Computed values

Task: estimate the DFT (PBE) result for Al2AsP (R3m) (+2.25% equibiaxial strain in (11-20), other strain components zero).
Answer: strain-induced change in total energy 12.12 meV per atom and mean in-plane stress (negative in compression) 3.713 GPa

Task: estimate the PBE+D3 result for GeSi3Sn6 (Cm) (remark: doubtful: it includes the strain energy of another functional's geometry).
Answer: formation energy per atom 0.11 eV atom⁻¹

Task: estimate the MACE-MPA-0+D3(BJ) (machine-learned potential) result for Al3LuO6 (R3).
Answer: atomic volume 9.6 Å3/atom

Q: What does DFT-LDA give for GeS2Sb2Te2 (R3m)?
A: The formation energy per atom is -0.07 eV atom⁻¹.

Task: estimate the r2SCAN+rVV10 result for Pb4SSe3 (Pmm2) (relaxed from a Pmm2 structure).
Answer: unit-cell edge length a 4.309 Å, cell parameter along the b axis 12.22 Å, c 4.318 Å, density 8.015 g/cm3, mean nearest-neighbour distance 3.002 Å and minimum Pb–neighbor distance d_min 2.946 Å

Task: estimate the GW (G₀W₀@PBE) result for CHf (P63mc).
Answer: theoretical energy gap 1.08 eV

Task: estimate the DFT (r2SCAN) result for AgNiMnO4 (Imma).
Answer: highest spin moment of any atom 3.010 μB

Task: estimate the DFT (PBEsol) result for KLiO6Ta2 (R3) ((0001) biaxial strain, ε = -1.5%).
Answer: atomic volume 12.0 Å3/atom

Task: estimate the LAK result for Li8O6Pb (R-3) (at a pressure of 2.5 GPa).
Answer: effective mass of electrons 0.78 m_e

Q: What does DFT-LDA give for MoSSe (P63mc)?
A: The atomic volume is 18.1 Å3/atom.

Task: estimate the DFT (PBEsol) result for GeSi (P-6m2) (+2% [11-20] uniaxial strain).
Answer: atomic volume 21.5 Å3/atom

Task: estimate the PET-OMAD-S (machine-learned potential) result for Al2InNi (P2/m) ((001) biaxial strain, ε = -1.2%).
Answer: atomic volume 16.1 Å3/atom